{"compound": "In3Ni2", "space_group": "P-3m1", "system": "substitutional Fe on the In site (FeIn) (11-fold site), substituted fraction x = 1/18", "method": "DFT-HSE06", "DOS within ~0.4 eV of EF [states/eV per atom]": 0.291, "spin polarization P close to the Fermi level [%]": -5.36, "highest spin magnetic moment among all atomic sites [μB]": 3.572}
{"compound": "Al7Rh8Sb", "space_group": "Fd-3m", "system": "dopants far apart", "method": "rev-vdW-DF2", "DOS within ~0.4 eV of EF [states/eV per atom]": 0.566}